freestanding (011)-oriented ZrO2 thin film 8 cation layers thick, cut from the ferroelectric orthorhombic Pca2_1 phase, Ps along c, 1 × (Cl⁻ on the + face, H⁺ on the − face) adsorbed per cell of area 38 Å² | r²SCAN+rVV10 (remark: not checked against measurements) | average bond length d_avg in cation layer 1 counted from the face on the positive side of the polarization: 2.140 Å | average bond length d_avg in cation layer 2 counted from the face on the positive side of the polarization: 2.142 Å | average bond length d_avg in cation layer 3 counted from the face on the positive side of the polarization: 2.151 Å | average bond length d_avg in cation layer 4 counted from the face on the positive side of the polarization: 2.149 Å | average bond length d_avg in cation layer 5 counted from the face on the positive side of the polarization: 2.147 Å | average bond length d_avg in cation layer 6 counted from the face on the positive side of the polarization: 2.146 Å
freestanding HfO2 membrane with (110) faces and 6 cation layers, derived from the tetragonal P42/nmc polymorph, Miller indices referred to a 3.6 × 3.6 × 5.2 Å cell, 1×2 surface cell, clean surfaces, symmetry-constrained | r²SCAN+rVV10 (remark: not checked against measurements; keeps its phase only while its symmetry is held) | average bond length in cation layer 1 from the surface (averaged over both surfaces): 2.076 Å | average bond length in cation layer 2 from the surface (averaged over both surfaces): 2.117 Å | average bond length in cation layer 3 from the surface (averaged over both surfaces): 2.150 Å
freestanding Hf0.5Zr0.5O2 membrane with (-101) faces and 8 cation layers, derived from the monoclinic P21/c polymorph, alternating Hf and Zr planes, 3 HCl adsorbed per 35 Å² cell on each surface | r²SCAN+rVV10 (remark: not checked against measurements) | average bond length in cation layer 1 from the surface (averaged over both surfaces): 2.240 Å | average bond length in cation layer 2 from the surface (averaged over both surfaces): 2.126 Å | average bond length in cation layer 3 from the surface (averaged over both surfaces): 2.129 Å | average bond length in cation layer 4 from the surface (averaged over both surfaces): 2.131 Å